A Zn atom (bonded to 4 O; 3.18 Å from the defect) at an O vacancy (charge 0; the missing O was bonded to 1 In, 1 Ga and 2 Zn; nearest metals Ga at 1.8 Å, In at 2.3 Å, Zn at 2.5 Å, Zn at 2.5 Å and Zn at 3.2 Å) in amorphous InGaZnO4 was studied in DFT-r2SCAN (remark: not checked against measurements; a learned potential made the glass; with the core hole its sign may differ), where its initial-state contribution to the Zn 1s binding energy shift from the average over Zn atoms in the defect-free film equals -0.57 eV and its initial-state ΔBE(Zn 1s) vs. the same atom without the defect equals -0.25 eV.